Computed values

r²SCAN+D3(BJ) run on AsOF (P2_1), neutral As vacancy defect, 36 atoms per supercell finished: total spin magnetic moment of the cell = 1 Bohr magnetons, largest atomic spin magnetic moment = 0.233 Bohr magnetons